Computed values

## In2 Pb5 (space group R-3m)
PET-OMAD-S (machine-learned potential) results
formation energy: 0.0 eV per atom

## Li2 Na1 O6 Rh3 (space group R-3)
MACE-MPA-0+D3(BJ) (machine-learned potential) results
formation energy: -1.3 eV per atom

## Li2PbPH (space group Cmcm)
PBEsol results
formation energy: -0.2 eV per atom

## BaAg2ZnSi (space group Imm2)
mBEEF results
remark: doubtful: it includes the strain energy of another functional's geometry
formation energy: -0.2 eV per atom